{"formula": "trigonal Pd₂Ni₂SeSTe₂", "sg": "P3m1, no. 156", "case": "superlattice with 2/2 periodicity", "xc": "GGA-PBEsol", "formation energy [eV/atom]": -0.20}
{"formula": "rhombohedral SnPb₃Te₄", "sg": "R3m, no. 160", "xc": "GGA-PBEsol", "formation energy [eV/atom]": -0.35}
{"formula": "trigonal In₂AlGaSSe₃", "sg": "P3m1, no. 156", "case": "superlattice with 1/1 periodicity", "xc": "PBE+D3(BJ)", "formation energy [eV/atom]": -0.55}
{"formula": "MoSe₂", "case": "isolated sheet", "xc": "PBE+D3(BJ)", "formation energy [eV/atom]": -0.58}